compound; symmetry; functional; result
Ti3Ni2IrAl3; P-62m, #189; DFT (r2SCAN); "plasma frequency 2.21 eV; rms Fermi velocity 2.70 ×10⁵ m/s; resistivity times mean free path 28.3 ×10⁻¹⁶ Ω m²; lowest plasma frequency 1.28 eV; highest plasma frequency 3.38 eV; resistivity times mean free path along best axis 12.4 ×10⁻¹⁶ Ω m²"
BaMgAgAl; R3m, #160; DFT (r2SCAN); "plasma frequency 3.45 eV; rms Fermi velocity 4.83 ×10⁵ m/s; resistivity times mean free path 23.7 ×10⁻¹⁶ Ω m²; lowest plasma frequency 2.42 eV; highest plasma frequency 3.87 eV; resistivity times mean free path along best axis 20.5 ×10⁻¹⁶ Ω m²"
Ba2PtSn; P2_1/m, #11; DFT (r2SCAN); "plasma frequency 0.70 eV; rms Fermi velocity 2.62 ×10⁵ m/s; resistivity times mean free path 333 ×10⁻¹⁶ Ω m²; lowest plasma frequency 0.35 eV; highest plasma frequency 1.06 eV; resistivity times mean free path along best axis 167 ×10⁻¹⁶ Ω m²"
YIn2F4; I4/mmm, #139; DFT (r2SCAN); "plasma frequency 4.67 eV; rms Fermi velocity 13.6 ×10⁵ m/s; resistivity times mean free path 31.5 ×10⁻¹⁶ Ω m²; lowest plasma frequency 0.05 eV; highest plasma frequency 5.72 eV; resistivity times mean free path along best axis 21.0 ×10⁻¹⁶ Ω m²"
Cu6TiGeSe8; F-43m, #216; DFT (r2SCAN); "plasma frequency 1.65 eV; rms Fermi velocity 1.55 ×10⁵ m/s; resistivity times mean free path 31.5 ×10⁻¹⁶ Ω m²"
Ca4In2N; I4_1/amd, #141; DFT (r2SCAN); "plasma frequency 2.55 eV; rms Fermi velocity 4.51 ×10⁵ m/s; resistivity times mean free path 36.6 ×10⁻¹⁶ Ω m²; lowest plasma frequency 1.44 eV; highest plasma frequency 2.95 eV; resistivity times mean free path along best axis 27.0 ×10⁻¹⁶ Ω m²"
Sr3AuZn3; C2/m, #12; DFT (r2SCAN); "plasma frequency 3.00 eV; rms Fermi velocity 3.76 ×10⁵ m/s; resistivity times mean free path 23.2 ×10⁻¹⁶ Ω m²; lowest plasma frequency 1.95 eV; highest plasma frequency 3.55 eV; resistivity times mean free path along best axis 16.4 ×10⁻¹⁶ Ω m²"
La2Cu3Ga; Imm2; DFT (r2SCAN); "plasma frequency 3.25 eV; rms Fermi velocity 3.39 ×10⁵ m/s; resistivity times mean free path 16.9 ×10⁻¹⁶ Ω m²; lowest plasma frequency 2.95 eV; highest plasma frequency 3.78 eV; resistivity times mean free path along best axis 12.9 ×10⁻¹⁶ Ω m²"
HfFe2Si2; I4/mmm, #139; DFT (r2SCAN); "plasma frequency 2.89 eV; rms Fermi velocity 4.15 ×10⁵ m/s; resistivity times mean free path 26.1 ×10⁻¹⁶ Ω m²; lowest plasma frequency 2.84 eV; highest plasma frequency 2.92 eV; resistivity times mean free path along best axis 24.9 ×10⁻¹⁶ Ω m²"
TiVFe; Cmcm, #63; DFT (r2SCAN); "plasma frequency 4.01 eV; rms Fermi velocity 3.79 ×10⁵ m/s; resistivity times mean free path 12.1 ×10⁻¹⁶ Ω m²; lowest plasma frequency 2.94 eV; highest plasma frequency 4.46 eV; resistivity times mean free path along best axis 9.95 ×10⁻¹⁶ Ω m²"
Mo3Ir5; Amm2; DFT (r2SCAN); "plasma frequency 4.24 eV; rms Fermi velocity 3.97 ×10⁵ m/s; resistivity times mean free path 12.5 ×10⁻¹⁶ Ω m²; lowest plasma frequency 4.00 eV; highest plasma frequency 4.40 eV; resistivity times mean free path along best axis 11.4 ×10⁻¹⁶ Ω m²"
Y3Rh9Sn3As2; P-62m, #189; DFT (r2SCAN); "plasma frequency 3.31 eV; rms Fermi velocity 4.04 ×10⁵ m/s; resistivity times mean free path 22.5 ×10⁻¹⁶ Ω m²; lowest plasma frequency 1.93 eV; highest plasma frequency 5.04 eV; resistivity times mean free path along best axis 10.5 ×10⁻¹⁶ Ω m²"